Ti2V2GeSi (P4mm), Ta substituting for V, 1 in 8 | DFT-r2SCAN | substitution energy 0.5 eV
Y2Zr2O7 (C2/m), (010) surface, 9.4 Å film | PET-OMAD-S+D3(BJ) (machine-learned potential) | surface energy 1.5 J/m2